the reaction OH* → H* + O* on Rh(111) precovered with 11.9 O per nm² (1.01 nm² cell) was studied in harmonic transition-state theory on RPBE//rev-vdW-DF2, where its 200 °C forward rate constant, log10(k/s⁻¹) equals -2.4, its 300 °C forward rate constant, log10(k/s⁻¹) equals 0.3, its 400 °C forward rate constant, log10(k/s⁻¹) equals 2.2 and its log10 of the reverse rate constant in s⁻¹ at 300 °C, per site at unit coverages equals 5.3.